## amorphous indium gallium zinc oxide with an atomic ratio of In:Ga:Zn = 1:1:2, Ga atom (neighbours O at 1.89, 1.94, 1.99 and 2.00 Å; H at 1.66 Å; nearest metal Zn at 3.14 Å; 1.66 Å from the defect) at an O vacancy with one H 2.2 Å away (charge -1; as H on metal; the missing O was bonded to 2 Ga and 1 Zn; the metals nearest to the vacant site are Ga at 1.6 Å, Zn at 1.7 Å, Ga at 2.7 Å, Zn at 3.1 Å and Zn at 3.2 Å)
r2SCAN ΔSCF results
remark: not checked against measurements; a learned potential made the glass; metals trap two of the electrons, and in HSE06 such forms are almost never as stable as charge +1; includes a lasting rearrangement of the glass; without the cell's charged background, about 0.2 eV higher per unit of positive charge
Ga 2p binding energy relative to the average for gallium in the defect-free film: -0.16 eV

## amorphous InGaZnO4 of low density (4.75 g/cm³), Ga atom (neighbours O at 1.81, 1.84 and 1.92 Å; H at 1.63 Å; nearest metal Zn at 2.95 Å; 1.63 Å from the defect) at an O vacancy with one H 4.1 Å away (charge +1; as H on metal; the missing O was bonded to 2 Ga and 1 Zn; the metals nearest to the vacant site are Zn at 2.0 Å, Ga at 2.5 Å, Ga at 3.3 Å, In at 3.6 Å and In at 3.7 Å)
r2SCAN ΔSCF results
remark: not checked against measurements; a learned potential made the glass; includes a lasting rearrangement of the glass; without the cell's charged background, about 0.2 eV higher per unit of positive charge
Ga 2p binding energy relative to the average for gallium in the defect-free film: 0.48 eV